DFT results

## Dion–Jacobson layered perovskite CsBa2Nb3O10, neutral vacant Ba site (Va_Ba), supercell size: 32 atoms
r2SCAN results
net μ_spin per cell: 1.996 Bohr magnetons
largest local spin magnetic moment μ_spin: 0.474 Bohr magnetons

## La2Ti2SiO9 (space group C2/m), substitutional In impurity at the Ti site (In_Ti) (site 1 of 2), substitution level 1/4
AM05 results
remark: doubtful
net μ_spin per cell: 1 Bohr magnetons

## K3Ta2BiO9 (space group P-3m1), substitutional Hf impurity at the Ta site (Hf_Ta), substitution level 1/4
r2SCAN results
remark: doubtful: the moment doesn't fit the electron count, so bands are partly filled on this k-mesh
net μ_spin per cell: 0.518 Bohr magnetons
largest local spin magnetic moment μ_spin: 0.067 Bohr magnetons

## In2HfSe3 (space group P21/m), neutral native Hf interstitial (Hf_i), supercell size: 48 atoms
LDA results
remark: doubtful
net μ_spin per cell: 0.007 Bohr magnetons

## Ga2O3 (space group P63/mmc), neutral F interstitial (F_i), supercell size: 40 atoms
r2SCAN results
net μ_spin per cell: 1 Bohr magnetons
largest local spin magnetic moment μ_spin: 0.576 Bohr magnetons

## SrSi2-type BaSi2, substitutional Be impurity at the Si site (Be_Si), doped with 6.25% beryllium
PBEsol results
remark: doubtful: the moment doesn't fit the electron count, so bands are partly filled on this k-mesh
net μ_spin per cell: 0.889 Bohr magnetons
largest local spin magnetic moment μ_spin: 0.108 Bohr magnetons

## Ti5Pt5Ge3Si2 (space group Cm), substitutional P impurity at the Si site (P_Si) (site 2 of 2), substitution level 1/6
r²SCAN+rVV10 results
remark: doubtful
net μ_spin per cell: 1 Bohr magnetons
largest local spin magnetic moment μ_spin: 0.307 Bohr magnetons

## KHfO3 (space group C2/m), neutral vacant K site (Va_K), supercell size: 40 atoms
r2SCAN results
net μ_spin per cell: 1 Bohr magnetons
largest local spin magnetic moment μ_spin: 0.180 Bohr magnetons

## Na2IrF6 (space group P-31m), neutral native Ir interstitial (Ir_i), supercell size: 27 atoms
r2SCAN results
net μ_spin per cell: 0.000 Bohr magnetons
largest local spin magnetic moment μ_spin: 0.000 Bohr magnetons

## Li2MnF5 (space group C2/c), neutral vacant Li site (Va_Li), supercell size: 32 atoms
AM05 results
net μ_spin per cell: 1 Bohr magnetons
largest local spin magnetic moment μ_spin: 3.548 Bohr magnetons

## Ca6ZrSe8 (space group Fm-3m), neutral H interstitial (H_i), supercell size: 30 atoms
HSE03 results
remark: doubtful
net μ_spin per cell: 0.500 Bohr magnetons
largest local spin magnetic moment μ_spin: 0.107 Bohr magnetons

## pyrochlore Lu2Sn2O7, substitutional Ca impurity at the Lu site (Ca_Lu), substitution level 1/8
PBEsol results
remark: doubtful: the moment doesn't fit the electron count, so bands are partly filled on this k-mesh
net μ_spin per cell: 0.638 Bohr magnetons
largest local spin magnetic moment μ_spin: 0.035 Bohr magnetons